Calculated properties

HSEsol predicts that Bi6Se2S4Te3 (space group Cm) has a calculated energy band gap of 1.04 eV.
optB88-vdW predicts that a nanosheet of ordered HfS1.5Se0.5 (space group Pm) (1 layer) has a calculated energy band gap of 1.03 eV.
r²SCAN gives the SrLaAu3(0 0 1) surface (space group Cmcm) (9.1 Å film) a calculated energy band gap of 0.00 eV.
HSE predicts that Cs2GeBrCl4I (space group I4mm) has a calculated energy band gap of 2.36 eV.
GGA-PBEsol predicts that the Ta4W(1 0 0) surface (space group I4/m) (3.6 Å film) has a calculated energy band gap of 0.00 eV.
HSE gives the BaFeP(1 0 0) surface (space group P4/nmm) (17.1 Å film) a calculated energy band gap of 0.00 eV.
WC predicts that a slab cut parallel to the (110) plane of ZrO2 (about 7 Å thick, with Sn for the outermost Zr) has a calculated energy band gap of 2.62 eV.
r²SCAN+D3(BJ) gives Ag2Cu4AsPS8 (space group Pm) a calculated energy band gap of 0.91 eV.